When Nb(C6H5O7)(OH)3⁻ (aq) (distorted octahedral, singlet, ligand bound by 1 alcohol O and 2 carboxyl O, protonated at carboxyl O; ligand, in any protonation state: citrate) is calculated with ωB97M-V/SMD//B3LYP-D4 with no outer waters, the Wiberg bond order from Nb to the ligand's alcohol O is 0.81, the lowest Wiberg bond order from Nb to the ligand's carboxyl O is 0.38, the highest Wiberg bond order from Nb to the ligand's carboxyl O is 0.42, the lowest Wiberg bond order from Nb to hydroxide is 0.93 and the highest Wiberg bond order from Nb to hydroxide is 0.95.